Calculated properties

crystal  case  theory  remark  zinc-67 quadrupolar coupling magnitude C_Q averaged across 6 sites where the atom is zinc [MHz]  6-site minimum of the magnitude of C_Q = eQV_zz/h for Zn-67 where the atom in question is Zn [MHz]  max abs(C_Q) of ⁶⁷Zn over 6 sites where the atom is Zn [MHz]  ⁶⁷Zn NQCC (C_Q) magnitude scatter (1σ, N = 6 Zn sites) [MHz]
amorphous InGaZnO4 (cooled at 3 K/ps)  metal atom (of those within 4 Å) whose 1s level changes most at interstitial H (charge +1)  HSE06 on r2SCAN geometries  such values missed their lab check; a learned potential made the glass; most sites include a lasting rearrangement of the glass  26.4  17.3  44.2  9.6